{"formula": "Ba4TiN4", "sg": "No. 2", "case": "H at an interstitial site (H_i)", "xc": "DD-RSH-CAM", "remark": "further charges may be stable", "(1+/1−) CTL above the VBM [eV]": 1.33, "(1+/1−) CTL below the CBM [eV]": 0.59}
{"formula": "wurtzite AlN", "case": "pair made of a C substitutional on N and a N-site vacancy (C_N–V_N)", "xc": "HSE", "binding energy of the complex (positive = bound) for Fermi energy at mid-gap [eV]": 0.77, "binding energy of the complex (positive = bound) for Fermi energy at the conduction band edge [eV]": -0.29, "binding energy of the complex (positive = bound) for neutral pair from neutral constituents [eV]": 3.32}